DFT results

Compound; Space group; Method; Result
orthorhombic P1 Pt1 Ru1; Pnma, No. 62; r2SCAN; "elastic constant C11 366 GPa; elastic constant C12 257 GPa; elastic constant C13 97.1 GPa; elastic constant C22 336 GPa; elastic constant C23 173 GPa; elastic constant C33 397 GPa"
orthorhombic N3 Sc2 Y1; Immm, No. 71; r2SCAN; "elastic constant C44 149 GPa; elastic constant C55 136 GPa; elastic constant C66 155 GPa"
triclinic O5 Ti3; P1, No. 1; r²SCAN+U; "elastic constant C11 299 GPa; elastic constant C12 151 GPa; elastic constant C13 121 GPa; elastic constant C22 277 GPa; elastic constant C23 100 GPa; elastic constant C33 301 GPa"
orthorhombic Ca1 Pd1; Pnma, No. 62; r2SCAN; "elastic constant C44 33.2 GPa; elastic constant C55 20.2 GPa; elastic constant C66 30.0 GPa"
orthorhombic Pd5 Sn1; Cmmm, No. 65; r2SCAN; "elastic constant C11 216 GPa; elastic constant C12 154 GPa; elastic constant C13 139 GPa; elastic constant C22 211 GPa; elastic constant C23 165 GPa; elastic constant C33 212 GPa"
hexagonal Mg3 Pd2 Y3 Zn1; P-62m, No. 189; r2SCAN; "elastic constant C11 91.2 GPa; elastic constant C12 46.9 GPa; elastic constant C13 66.0 GPa; elastic constant C33 83.7 GPa; elastic constant C44 38.3 GPa"
monoclinic As1 O5 P1; C2/c, No. 15; r2SCAN; elastic constant C46 12.1 GPa
orthorhombic Ba1 Sm2 Te4; Pnma, No. 62; r²SCAN+rVV10; "elastic constant C44 26.1 GPa; elastic constant C55 15.1 GPa; elastic constant C66 21.6 GPa"